Calculated properties

* GaAlBAs3 (space group Imm2): PET-MAD-S 1.6 (machine-learned potential) (remark: without LO-TO splitting) highest Γ-point phonon frequency 585 1/cm
* Pb₂S₂SeZn (space group C2/c), on the lattice of Pb2SnSeS2: r²SCAN (remark: without LO-TO splitting) highest Γ-point phonon frequency 235 1/cm
* Cl₈HfTh (space group I4̄m2): r2SCAN+D3(BJ)-ATM (remark: without LO-TO splitting) highest Γ-point phonon frequency 353 1/cm
* Au₄HfMn (space group P4/mmm), at 16 GPa: MACE-MPA-0 (machine-learned potential) (remark: without LO-TO splitting) highest Γ-point phonon frequency 220 1/cm
* RaAuSeF (space group P4/nmm): PET-MAD-S 1.6 (machine-learned potential) (remark: without LO-TO splitting) highest Γ-point phonon frequency 241 1/cm
* MgRhZr₂ (space group P4mm), at 6 GPa: HSE06 (remark: without LO-TO splitting) highest Γ-point phonon frequency 313 1/cm
* ilmenite-type ZnGeO3 (space group R-3), -2.4% biaxial strain in the (0001) plane: PBEsol (remark: without LO-TO splitting) highest Γ-point phonon frequency 704 1/cm
* Al₂AsGa₃Sb₄ (space group Imm2), -1.5% uniaxial strain along [010]: PBEsol (remark: without LO-TO splitting) highest Γ-point phonon frequency 343 1/cm